Simulation summary

1. GaAlN2 in P3m1: HSE06, on the structure from r²SCAN, of the electrons alone, at long wavelengths HSE06 refractive index 2.147, Δn (HSE06) 0.033